Crystal, Case, Functional, Remark, Bond dissociation energy at 0 K [eV]
the gas-phase dissociation ZrF4(NHMe2) → ZrF3(NHMe2) + F, -, PBE0-D3(BJ)//ωB97X-D3(BJ), not checked against measurements, 6.60
gas-phase dissociation AlMe2(NMe3) → AlMe(NMe3) + CH3, -, PBE0-D3(BJ)//ωB97X-D3(BJ), not checked against measurements, 2.39
the gas-phase dissociation CH2ClCH2Cl → CH2ClCHCl + H, "parent molecule: 1,2-dichloroethane", CCSD(T)//ωB97X-D3(BJ), not checked against measurements, 4.14
RuH(CO)(g) dissociating to RuH(g) and CO(g), -, ωB97M-V//ωB97X-D3(BJ), not checked against measurements, 1.96
gas-phase dissociation C6F12O → i-C3F7 + CF3CF2CO, parent molecule: perfluoro(2-methyl-3-pentanone), r2SCAN-D4//ωB97X-D3(BJ), not checked against measurements, 2.97
dissociation of SnClBr into SnBr and Cl in the gas phase, -, PBE0-D3(BJ)//ωB97X-D3(BJ), not checked against measurements, 3.88
gas-phase dissociation IrMe2 → IrMe + CH3, -, r2SCAN-D4//ωB97X-D3(BJ), not checked against measurements, 2.60
gas-phase dissociation SiCl2(NEtMe) → SiCl2 + NEtMe, -, PBE0-D3(BJ)//ωB97X-D3(BJ), not checked against measurements, 2.30
W(CO)4(OH2)(g) dissociating to W(CO)4(g) and H2O(g), -, B2GP-PLYP-D3(BJ)//ωB97X-D3(BJ), not checked against measurements, 1.21
gas-phase dissociation InMe(OtBu) → In(OtBu) + CH3, -, r2SCAN-D4//ωB97X-D3(BJ), not checked against measurements, 0.66
gas-phase dissociation SnF4(thf) → SnF4 + THF, thf: tetrahydrofuran, ωB97M-V//ωB97X-D3(BJ), not checked against measurements, 1.08
CHF2OCH3(g) dissociating to CHF2O(g) and CH3(g), parent molecule: difluoromethyl methyl ether, ωB97M-V//ωB97X-D3(BJ), not checked against measurements, 3.89
gas-phase dissociation AlMe2(OEt) → AlMe2 + OEt, -, CCSD(T)//ωB97X-D3(BJ), not checked against measurements; a structure keeps a stray imaginary mode, 5.08
gas-phase dissociation MoCp(OH) → Mo(OH) + Cp, -, ωB97M-V//ωB97X-D3(BJ), not checked against measurements, 4.10
gas-phase dissociation Zn(OMe)2 → Zn(OMe) + OCH3, -, r2SCAN-D4//ωB97X-D3(BJ), not checked against measurements, 3.29
the gas-phase dissociation SnH2(py) → SnH2 + pyridine, py: pyridine, PBE0-D3(BJ)//ωB97X-D3(BJ), not checked against measurements, 0.95
the gas-phase dissociation EtSH → C2H5 + SH, parent molecule: ethanethiol, B2GP-PLYP-D3(BJ)//ωB97X-D3(BJ), not checked against measurements, 3.02
gas-phase dissociation OtBu → tBu + O, parent molecule: tert-butoxyl radical, ωB97M-V//ωB97X-D3(BJ), not checked against measurements, 3.97
dissociation of MoO2S into MoOS and O in the gas phase, -, ωB97M-V//ωB97X-D3(BJ), not checked against measurements, 5.61
the gas-phase dissociation LaCl2(NCO) → LaCl(NCO) + Cl, -, PBE0-D3(BJ)//ωB97X-D3(BJ), not checked against measurements, 5.25
gas-phase dissociation iPrCpH → C5H5 (SMILES [C]1=CC=CC1) + iPr, parent molecule: 1-isopropylcyclopentadiene, CCSD(T)//ωB97X-D3(BJ), not checked against measurements, 4.48
the gas-phase dissociation SiH3(OPh) → SiH2(OPh) + H, -, CCSD(T)//ωB97X-D3(BJ), not checked against measurements, 3.95
the gas-phase dissociation CHFCl2 → CFCl2 + H, -, B2GP-PLYP-D3(BJ)//ωB97X-D3(BJ), not checked against measurements, 4.03
Y(SH)2(g) dissociating to Y(SH)(g) and SH(g), -, PBE0-D3(BJ)//ωB97X-D3(BJ), not checked against measurements, 3.78
dissociation of SnH(NH2) into Sn(NH2) and H in the gas phase, -, PBE0-D3(BJ)//ωB97X-D3(BJ), not checked against measurements, 2.60
ZnF(NH2)(g) dissociating to ZnF(g) and NH2(g), -, B2GP-PLYP-D3(BJ)//ωB97X-D3(BJ), not checked against measurements, 3.47
ReO(OH)(g) dissociating to ReO(g) and OH(g), -, PBE0-D3(BJ)//ωB97X-D3(BJ), not checked against measurements; a ground state's spin is unsure; lacks the spin-orbit correction, 5.03
dissociation of AlF2Br into AlFBr and F in the gas phase, -, r2SCAN-D4//ωB97X-D3(BJ), not checked against measurements, 6.44
splitting of SiF(g) into atomic silicon and atomic fluorine, -, CCSD(T)//ωB97X-D3(BJ), not checked against measurements, 6.04
gas-phase dissociation Te(OH)(OEt) → Te(OEt) + OH, -, r2SCAN-D4//ωB97X-D3(BJ), not checked against measurements, 2.77
dissociation of OsOF2 into OsF2 and O in the gas phase, -, B2GP-PLYP-D3(BJ)//ωB97X-D3(BJ), not checked against measurements, 5.82
the gas-phase dissociation MoO(OH)2 → MoO(OH) + OH, -, CCSD(T)//ωB97X-D3(BJ), not checked against measurements; some of this molecule's thresholds have a large triples correction; a ground state's spin is unsure, 4.36